DFT results

## cubic Rh (Fm-3m), substitutional Sb atom
r2SCAN results
partial charge on antimony from Bader analysis: 0.71 e
local magnetic moment on Sb: 0 Bohr magnetons
minimum Sb-Rh distance: 2.73 Å

## antimony in place of an tungsten atom in amorphous Ru46W28N26, unweighted average over sites
r2SCAN results
remark: a learned potential made the glass
Bader partial charge of antimony: 0.84 e
Bader volume of Sb: 15.7 Å3
Sb magnetic moment: 0 Bohr magnetons
NN distance around Sb: 2.16 Å

## antimony in place of an tantalum atom in amorphous Ta4N, unweighted average over sites
r2SCAN results
remark: a learned potential made the glass
Bader partial charge of antimony: -0.78 e
Bader volume of Sb: 22.7 Å3
Sb magnetic moment: 0 Bohr magnetons
NN distance around Sb: 2.60 Å

## (101) face of alpha-cristobalite SiO2 carrying 4.9 hydroxyls per square nanometre as single silanols, Sb atom (in C6H18BiClSbSi2; bonded to 2 Si and Bi) of the adsorbed product of the step O-BiCl2* + Sb(SiMe3)3 → O-BiCl(Sb(SiMe3)2)* + SiMe3Cl (earlier: BiCl3 binds at O-H and loses Cl as HCl), areal coverage of 0.61 per square nanometer
r²SCAN on r²SCAN+rVV10 geometries results
remark: the product may have lower forms
ground-state q_Bader(Sb): -0.50 e

## RuSi (Pm-3m), Sb migration by the vacancy mechanism, starting from Sb on Ru's site and a vacancy of Ru, whose lowest pair has Sb moved to Si's site
r2SCAN results
Bader atomic charge of antimony in the transition-state configuration: 0.20 e
μ(Sb) at the transition state: 0 Bohr magnetons
transition-state relaxation volume: 17.5 Å3
shortest Sb-Ru interatomic distance at the saddle point: 2.64 Å
shortest Sb-Si interatomic distance at the saddle point: 2.67 Å

## Ni2Si (Pnma), Sb migration by the interstitial mechanism, axes b < a < c
r2SCAN results
QTAIM charge of Sb in the ground-state configuration: 0.36 e
local magnetic moment on Sb in the most stable configuration: 0 Bohr magnetons
relaxation volume Ω_rel of the lowest-energy state: 28.2 Å3
nearest antimony-nickel separation in the lowest-energy state: 2.41 Å
nearest antimony-silicon separation in the lowest-energy state: 3.07 Å

## cubic AlNi (Pm-3m), vacancy-assisted Sb migration, replacing aluminum, with an aluminum-site vacancy as its partner
r2SCAN results
remark: in the lowest pair an atom of Ni has filled the Al vacancy and left its own site empty
QTAIM charge of Sb in the ground-state configuration: -0.11 e
local magnetic moment on Sb in the most stable configuration: 0 Bohr magnetons
relaxation volume Ω_rel of the lowest-energy state: 0.4 Å3
nearest antimony-nickel separation in the lowest-energy state: 2.50 Å
nearest antimony-aluminum separation in the lowest-energy state: 2.86 Å

## cubic TiC (Fm-3m), Sb_i diffusion
r2SCAN results
Bader atomic charge of antimony in the transition-state configuration: 1.34 e
μ(Sb) at the transition state: 0 Bohr magnetons
transition-state relaxation volume: 30.1 Å3
shortest Sb-C interatomic distance at the saddle point: 1.98 Å
shortest Sb-Ti interatomic distance at the saddle point: 2.26 Å

## antimony in place of an tantalum atom in amorphous Cu50Ta50, unweighted average over sites
r2SCAN results
remark: a learned potential made the glass
Bader partial charge of antimony: -0.61 e
Bader volume of Sb: 21.4 Å3
Sb magnetic moment: 0 Bohr magnetons
NN distance around Sb: 2.59 Å